Calculated properties

r²SCAN+rVV10 run on amorphous SiOCN with 11% H (modelled as Si40O40N18C10H14), reaction Si-O + HF → Si-F + H-O of one molecule with one Si-O bond, at one 1.63 Å bond picked as typical, with the attacked Si bonded to 2 O, 1 N and 1 C, and the leaving O to 2 Si at an angle of 126° to the bond, at the transition state (remark: the glass is a bond-switching model; the attacked bond doesn't fully break) finished: imaginary vibrational frequency with the remaining glass atoms frozen = 561 cm⁻¹, Si···O separation of the attacked centre and the leaving atom = 1.76 Å, distance of the molecule's fluorine atom from the attacked silicon atom = 2.05 Å, separation between the incoming molecule's F and the transferred H = 1.24 Å, distance d(O–H) between the leaving and transferred atoms = 1.15 Å
r²SCAN run on Pd-decorated bcc Mo Σ3(110) twist GB, one solute per 0.84 nm² of GB, occupying the most loosely packed Mo site (remark: this method missed its lab check) finished: segregation energy ΔE_seg from a bulk Mo substitutional site (negative if bound) = -0.34 eV
PBEsol ΔSCF on r²SCAN+rVV10 geometries run on bare Cu(111), surface Cu atom (bonded to H and 9 Cu; level with the adsorbate-free surface's top heavy atom; one of 3 alike) beside reacted HBr (split into Br (on Cu) and H (on Cu)), coverage 1.14 per nm² (remark: other products may be lower) finished: BE(Cu 2p3/2) relative to the Fermi edge with single-line experimental calibration = 932.72 eV, Cu 2p3/2 binding energy shift relative to the substrate peak = -0.09 eV
RPBE run on a 4-atom Ta cluster on Co(0001), lowest form found, unreacted with the surface (remark: the same calculation in r2SCAN+rVV10 missed its lab check) finished: cluster binding energy per atom vs. separated adatoms on the surface (positive = bound) = 0.31 eV, energy required to detach a single atom from the cluster onto the bare surface as an isolated adatom = 0.58 eV, formation energy per metal atom (reference: bulk metal) = 1.16 eV, per-atom atomization energy of the supported cluster, to free atoms and the bare surface = 6.32 eV, fragmentation energy, N → 2 + 2 atoms, both fragments adsorbed = 1.23 eV
r²SCAN+rVV10//rev-vdW-DF2 run on O3* dissociation to O2* + O* on Cl/Rh(111) with 4.0 Cl atoms/nm², in-plane cell area 1.01 nm² (remark: the same calculation in rev-vdW-DF2 missed its lab check on clean surfaces' barriers; an adsorbed state may be short-lived; it may split as it lands; a stray imaginary mode, so a lower structure may lie near; no saddle was found on the path; the slab's lower magnetic state isn't used) finished: activation energy along the proposed path, from the adsorbed reactant = 0.09 eV
HSE06 ΔSCF on r²SCAN geometries run on In-Ga-Zn oxide (amorphous, 1:1:2 metal atomic ratio), free of defects (remark: such values missed their lab check; a learned potential made the glass) finished: change in the mean binding-energy difference O 1s less Ga 2p (relative to crystalline β-Ga2O3, mean over 6 quenched samples) = -0.24 eV, change in the mean binding-energy difference O 1s less Ga 2p (relative to crystalline β-Ga2O3, lowest of 6 quenched samples) = -0.34 eV, change in the mean binding-energy difference O 1s less Ga 2p (relative to crystalline β-Ga2O3, highest of 6 quenched samples) = -0.10 eV, 1σ scatter of the shift in mean BE(O 1s) − mean BE(Ga 2p) over 6 quenched structures = 0.08 eV, change in the mean binding-energy difference O 1s less In 3d (relative to crystalline In2O3, mean over 6 quenched samples) = 0.12 eV, change in the mean binding-energy difference O 1s less In 3d (relative to crystalline In2O3, lowest of 6 quenched samples) = 0.06 eV
ωB97X-D3(BJ) run on TaF5 + SiCl2 → Ta(SiCl2F)F4 (insertion, gas phase) finished: Ta–F bond distance (reacting bond, first reactant) = 1.85 Å, Mayer's bond order for the reacting tantalum-fluorine bond in the first-listed reactant = 1.07, q_Hirshfeld(Ta) in the first reactant = 1.04 e
RPBE at r²SCAN's lattice run on monoclinic hafnium(IV) oxide (space group P2_1/c), complex formed by N incorporated on the O sublattice and Ca incorporated on the Hf sublattice, net charge +2, oxygen site of coordination number 3, defect symmetry C1 finished: average distance between the defect N atom and 2 neighboring O atoms = 1.381 Å
HSE06 run on ZnTe (zinc telluride), P incorporated on the Te sublattice (remark: not checked against measurements) finished: maximum stable charge state = 0.00 e, lowest thermodynamically stable charge state = -1 e
PBEsol on HSE06 geometries run on Si (elemental silicon), Sc at an interstitial site, charge +1, spin 1, about C3v symmetry, nucleus: Si with 4 Si at 2.35 to 2.48 Å and 1 Sc at 2.77 Å, 2.77 Å from the atom with the most spin, mean of 3 alike (remark: the ground state is unsure; the isotropic part lacks core polarization) finished: ²⁹Si isotropic hyperfine coupling constant = 2.26 MHz, b(²⁹Si) (A∥ = a + 2b) = -1.24 MHz
RPBE//r²SCAN+rVV10 run on hydroxylated α-quartz SiO2(0001) (9.7 geminal silanols/nm²), etch step (*O)2Si(OH)2 + H2O(g) + NH3(g) → (*O)Si(OH)3 + *OH + NH3(g) (H2O breaking the Si-O back bond, with NH3 as the proton's relay), simulation cell of 1.44 nm² (remark: r2SCAN+rVV10 missed its lab check on barriers) finished: energy barrier from the adsorbed reactants to the transition state = 1.98 eV, ETS (relative to separated reactants) = 1.46 eV, reverse barrier from the adsorbed products = 0.31 eV
r²SCAN+rVV10 run on bare Ru(0001), reaction SiMe2(NMe2)2 → C6H17N2Si* + H* (by C-H scission; SiMe2(NMe2)2 = bis(dimethylamino)dimethylsilane), 1.01 nm² cell finished: Bader net atomic charge of the reacting Ru at the saddle point = 0.04 e, Bader net atomic charge of the reacting C at the saddle point = -0.98 e, Bader net atomic charge of the reacting H at the saddle point = -0.01 e